Calculated properties

## amorphous Al2O3 with 7.2 OH per nm², F atom (in C2F3O2; bonded to C; one of 3 alike) of reacted CF3COOH (split into C2F3O2 (on Al) and H (on O)), coverage 0.90 per nm²
PBEsol ΔSCF on r2SCAN+rVV10 geometries results
remark: its lab check passed, but had no case like this; one small patch, and a learned potential made the glass; the surface is metastable, as it has a lower form; other products may be lower
F 1s XPS peak position on a binding-energy scale zeroed at the adsorbate-free surface's vacuum level and calibrated with one measured line: 693.43 eV

## HfO2(-111) (monoclinic, clean surface), F atom (bonded to W; one of 4 alike) of intact adsorbed WF6, coverage 0.76 per nm²
r2SCAN ΔSCF on r2SCAN+rVV10 geometries results
remark: its lab check passed, but had no case like this; at best metastable, as a reacted form is lower
F 1s XPS peak position on a binding-energy scale zeroed at the adsorbate-free surface's vacuum level and calibrated with one measured line: 690.38 eV